Simulation summary

PET-OMAD-S (machine-learned potential) predicts that the (010) surface plane of monoclinic Zr<sub>3</sub>Ti<sub>2</sub>VC<sub>6</sub> (C2/m, No. 12) (4.8 Å thick) has a specific surface energy of 3.55 J/m².
GGA-PBEsol predicts that the (100) surface plane of tetragonal LuNi<sub>2</sub>B<sub>2</sub>C (I4/mmm, No. 139) (7.0 Å thick) (remark: doubtful: it includes the strain energy of another functional's geometry) has a specific surface energy of 2.73 J/m².
GGA-PBE gives the (11-20) surface plane of hexagonal Nb<sub>3</sub>VC<sub>2</sub>N<sub>2</sub> (P-6m2, No. 187) (5.4 Å thick) a specific surface energy of 1.54 J/m².
GGA-PBEsol predicts that the (100) surface of NiBiP (Pca21) (9.0 Å film) has a specific surface energy of 0.42 J/m².
GGA-PBE gives the (001) surface plane of rutile HfO<sub>2</sub> (19.4 Å thick) a specific surface energy of 1.73 J/m².
GGA-PBEsol predicts that the (010) surface plane of monoclinic InGaS<sub>3</sub> (Cc, No. 9) (6.7 Å thick) has a specific surface energy of 0.41 J/m².
GGA-PBE gives the (100) surface of MgAg3 (I4/mmm) (6.1 Å film) (remark: doubtful: it includes the strain energy of another functional's geometry) a specific surface energy of 1.02 J/m².
LDA predicts that the (110) surface of In2Si2O7 (C2/m) (15.4 Å film) has a specific surface energy of 1.11 J/m².
r²SCAN gives the (001) surface of W2MoSi6 (C222) (6.6 Å film) a specific surface energy of 2.16 J/m².
GGA-PBEsol gives the (11-20) surface of Hf2TiCN2 (P3m1) (4.7 Å film) a specific surface energy of 3.47 J/m².
rev-vdW-DF2 gives the (10-11) surface plane of rhombohedral AlCu (R-3m, No. 166) (7.2 Å thick) (remark: doubtful: it includes the strain energy of another functional's geometry) a specific surface energy of 1.10 J/m².
PBE+D3 gives the (11-20) surface plane of trigonal TlAlPAs (P3m1, No. 156) (4.1 Å thick) (remark: doubtful: it includes the strain energy of another functional's geometry) a specific surface energy of 0.50 J/m².
GGA-PBEsol predicts that the (11-20) surface of ZrTiN2 (R-3m) (6.2 Å film) has a specific surface energy of 2.89 J/m².
PBE+D3(BJ) gives the (110) surface plane of zinc-blende HgSe (4.4 Å thick) (remark: doubtful: it includes the strain energy of another functional's geometry) a specific surface energy of 0.25 J/m².
GGA-PBE predicts that the (0001) surface plane of low quartz (SiO<sub>2</sub>) (9.1 Å thick) (remark: doubtful: it includes the strain energy of another functional's geometry) has a specific surface energy of 2.26 J/m². In the lab, SiO2 (quartz, P3121) shows a mean surface energy of 0.78 J/m² (powder).
WC gives the (010) surface of ZnBi (Pbca) (12.2 Å film) (remark: doubtful: it includes the strain energy of another functional's geometry) a specific surface energy of 0.33 J/m².